Computed values

Crystal & Symmetry & System & Functional & Remark & Result \\
\hline
aluminum & No. 191 & - & HSE06 & without LO-TO splitting & top zone-centre optical mode 335 cm-1 \\
B2NAs & No. 115 & +0.8% uniaxial strain along [001] & HSE06 & - & calculated electronic band gap 0.7 eV \\